First-principles data

conversion of adsorbed BH3 and adsorbed bromine into adsorbed BH2 and adsorbed HBr on W(110) | optB88-vdW//rev-vdW-DF2 (remark: the same calculation in rev-vdW-DF2 missed its lab check; a lower path, on which other bonds change too, may exist) | energy barrier measured from the isolated adsorbed reactants: 2.67 eV
surface step ZrF4* + AlI3* → AlFI3* + ZrF3* at the Al-terminated (110) facet of D0_23-type ZrAl3 | RPBE//rev-vdW-DF2 (remark: close to its periodic image, so may depend on the cell's size; further bonds break past the saddle) | energy barrier measured from the isolated adsorbed reactants: 1.31 eV
reaction Si2H6(a) + Br(a) → SiH3SiH2(a) + HBr(a) on Si-terminated (112) tetragonal WSi2 precovered to 6.4 Br per nm², simulation cell of 1.24 nm² in the surface plane | RPBE//rev-vdW-DF2 (remark: the surface itself rearranges; the layer rearranges into a higher form than its reference, and a lower one may exist; the layer has a lower arrangement that the search missed) | energy barrier measured from the isolated adsorbed reactants: 2.57 eV
reaction MoH2Cp2* + H* → MoH2(Cp)* + CpH* on Mo(321) precovered with 10.8 H per nm², simulation cell of 1.67 nm² in the surface plane | rev-vdW-DF2 (remark: this method missed its lab check on clean surfaces' barriers; an adsorbate's ring lies on the surface, and has nearly left its metal; a lower path, on which other bonds change too, may exist; only an estimate, as no saddle converged) | energy barrier measured from the isolated adsorbed reactants: 2.06 eV